First-principles data

Calculations on Y2Fe3RuAs2P2 (C2) with mBEEF (remark: doubtful: it includes the strain energy of another functional's geometry) yield an excess enthalpy over a mechanical mixture of I4mm YRu2AsP and I4mm YFe2AsP of 14.09 meV atom⁻¹.